Simulation summary

We ran PBE+D3(BJ) on a 2D sheet of rhombohedral BiSbTe3 (R3m, #160) (number of layers: 2) (remark: doubtful) and found that its E_vac − E_CBM is 4.30 eV.